DFT results

At the rev-vdW-DF2 level, AlH3Br* dissociation to AlH2Br* + H* at the (110) surface of tungsten (remark: this method missed its lab check) shows an activation energy from the adsorbed reactant of 0.05 eV.
At the TASK on r²SCAN geometries level, GaAs (F-43m) at a substitutional Mg doping level of 8.1×10²⁰ cm⁻³ (Ga-site dopant fraction x = 3.7%) (periodically doped with neutral impurities, r2SCAN cell parameters from before doping, excluding SOC) (remark: not checked against measurements) shows a Fermi level position below the valence band maximum of the undoped host at the same hole concentration with a jellium background of 0.263 eV.
According to r2SCAN meta-GGA, a (1 1 0)-oriented NiSi2 surface (Fm-3m) (C1 fluorite lattice cleaved at a 1.90 Å interlayer gap, 17.1 Å slab relaxed with 1×1 in-plane periodicity, Ni and Si in the outer layer of each face, for Ni located 0.07 Å below the highest surface atom) has an outward displacement from the ideal bulk position of -0.06 Å, a lateral atomic relaxation from the bulk-truncated position of 0.00 Å, a Bader charge of -0.68 e and a minimum Ni-Si distance of 2.246 Å.
At the PBE0-D3(BJ) level, gaseous Al(N(CH3)2)2(Me-amd) (Me-amd: N,N'-dimethylacetamidinate) shows a d_min(Al-N), centre to ligand of 1.794 Å, a longest Al-N bond length from the central atom to a ligand of 1.939 Å, a Knizia IAO charge on the central Al atom of 1.19 e and a Bader charge of the central Al atom of 2.48 e.
According to r²SCAN+rVV10, one molecule of NH3 on a pristine free-standing double layer of hexagonal SiO2 (in its well within the opening) has a center-of-mass distance from the midplane of the sheet of 0.32 Å, an acute angle between the line from the molecule's N to the mean of its H and the sheet's normal of 77 degrees, a net molecular charge (Bader) of 0.00 e, a d_min(H_mol–O_sheet) of 2.22 Å, a d_min(H_mol–Si_sheet) of 2.69 Å and a d_min(N_mol–Si_sheet) of 3.18 Å.
According to RPBE + transition-state theory with r²SCAN vibrations, the Cu adatom on Al-terminated θ-CuAl2(110) (terminating atoms displaced, lowest energy found at the periodicity of the truncated bulk) (remark: the same calculation in r2SCAN missed its lab check on pure metals' adatoms) has a log10 of the in-plane defect diffusivity perpendicular to [1-11] in cm²/s at 300 °C of -7.6, a base-10 logarithm of the surface mass-transport coefficient δD in cm³ s⁻¹ across [1-11] at 100 °C, stoichiometric material of -22.5, a base-10 logarithm of the surface mass-transport coefficient δD in cm³ s⁻¹ across [1-11] at 300 °C, stoichiometric material of -18.3 and a base-10 logarithm of the surface mass-transport coefficient δD in cm³ s⁻¹ across [1-11] at 400 °C, stoichiometric material of -17.2.
At the scalar-relativistic r²SCAN level, an isolated pair of neutral He and Xe atoms (lowest electronic state found, the interaction energy over the bare nuclei's repulsion) (remark: this method missed its lab check on noble gases' repulsion below 80 eV) shows a screening function at r = 1.4 Å of 0.00913, a screening function at r = 1.5 Å of 0.00735, a screening function at r = 1.6 Å of 0.00586, a screening function at r = 1.8 Å of 0.00363, a screening function at r = 2 Å of 0.00216 and a screening function at r = 2.2 Å of 0.00125.
At the HSE06-D3(BJ)//r²SCAN+rVV10 level, the reaction H2(g) → H* + H* (dissociative adsorption) at the two atoms of one dimer (bare As and bare As) on clean (001) surface of GaAs in the c(4×4)β structure (middle dimer in its block, cell area 1.28 nm²) (remark: r2SCAN+rVV10 missed its lab check on barriers; other bonds change too) shows a reverse reaction barrier of 1.02 eV.
At the r2SCAN meta-GGA level, a Ga atom (bonded to 4 O; 3.33 Å from the defect) at interstitial H (charge +1; as a hydroxyl; nearest metals Zn at 2.4 Å, Zn at 2.5 Å, In at 2.6 Å, In at 2.8 Å and Ga at 3.3 Å) in amorphous phase of InGaZnO4 (3 K/ps quench) (remark: not checked against measurements; a learned potential made the glass; without the cell's charged background, about 0.2 eV higher per unit of positive charge; with the core hole its sign may differ) shows an initial-state Ga 1s core-level binding energy shift relative to the Ga average in the defect-free film of 0.18 eV and a Ga 1s binding energy shift without final-state effects, relative to the same atom in the absence of the defect of 0.02 eV.
According to r²SCAN-D4//rev-vdW-DF2, solid Zr(C9H13)(C5H5)Cl2 (C9H13 has SMILES CCCCc1ccc[cH-]1) (molecular crystal, space group Pna21, 4 formula units per primitive cell) (remark: the same calculation in rev-vdW-DF2 missed its lab check on differences between like compounds) has an E_sub (no ZPE or thermal corrections) of 111.0 kJ mol⁻¹, a heat of sublimation at 298 K (approximated as static energy − 2RT) of 106.1 kJ mol⁻¹ and a D4 dispersion contribution to the static sublimation energy of 62.1 kJ mol⁻¹.
At the TASK on r²SCAN+rVV10 geometries level, a shorted capacitor of wurtzite Al0.67Sc0.33N (0001) between Ti-ended TiN(111) electrodes (8 cation planes thick, ordered alloy with zigzag chains of the rarer cation, at -1% biaxial strain, rock-salt TiN strained to fit the film, abrupt single-domain model) (remark: the same calculation in r2SCAN+rVV10 missed its lab check; the electrode is strained by up to 6.5%; includes any change in the interface's bonding) shows an n-type Schottky barrier for P away from the electrode relative to P toward it of -1.20 eV.
According to r²SCAN+rVV10, polar o-Hf0.5Zr0.5O2 with 6.25% of the cations replaced by La and 1.56% of the O sites left vacant as compensation (zero stress, one Hf15Zr15La2O63 special quasirandom structure (SQS)) has an effective coordination number of La of 6.5, an average bond length of La of 2.393 Å, an effective coordination number of Hf of 6.7, an average bond length of Hf of 2.133 Å, an effective coordination number of Zr of 6.5 and an average bond length of Zr of 2.141 Å.
According to scalar-relativistic CCSD(T), an isolated pair of neutral Sr and Bi atoms (lowest electronic state found, head-on collision, by centre-of-mass energy) (remark: not checked against measurements; lacks spin-orbit coupling, which matters here; less sure, as one determinant describes the pair poorly) has a r_min at 1 eV of 2.496 Å.
At the HSE06 on r²SCAN+rVV10 geometries level, h-BN-like Al0.67Sc0.33N with 12.5% Si and 4.17% compensating vacancies on the cation sublattice, constrained to be planar (zero stress, one Al24Sc16Si6N48 special quasirandom structure (SQS)) (remark: not checked against measurements) shows a valence band offset relative to the wurtzite phase (anion-aligned) of 0.38 eV and a shift of the conduction band minimum from its wurtzite-phase value, referenced to the anions of -0.17 eV.
According to harmonic transition-state theory on rev-vdW-DF2, CH2CHCHCO* dissociation to CHCHCHCO* + H* at the (0001) surface of ruthenium (remark: this method missed its lab check on barriers) has a log10 k_fwd (s⁻¹) at 200 °C of 10.0, a log10 k_fwd (s⁻¹) at 300 °C of 10.4, a log10 k_fwd (s⁻¹) at 400 °C of 10.8, a common logarithm of the rate constant of the back reaction in s⁻¹ per site, at 300 °C and unit coverages of 6.1 and a log10 of the reaction probability per gas-surface collision at 300 °C of 0.0.
At the rev-vdW-DF2//PBE0-D3(BJ) level, the gas-phase reaction Al(CH3O)Cl2 → AlHCl2 + HCHO (remark: the same calculation in ωB97M-V missed its lab check on main-group barriers; the saddle lies below the separated products) shows an activation enthalpy ΔH‡ at 298 K, one step of 166.5 kJ mol⁻¹.